Calculated properties

According to r²SCAN, a Zn atom (bonded to 4 O; 3.58 Å from the defect) (the lower in coupling of 2 such) at interstitial H (charge -1; as H on metal; nearest metals Ga at 1.7 Å, In at 2.0 Å, In at 2.4 Å, In at 3.2 Å and Ga at 3.4 Å) in underdense amorphous InGaZnO4 of density 4.75 g/cm³ (remark: such values missed their lab check; a learned potential made the glass; usually not the lowest form at this charge) has a nuclear quadrupole coupling constant C_Q of ⁶⁷Zn of 17.4 MHz and an EFG asymmetry parameter η of 0.42.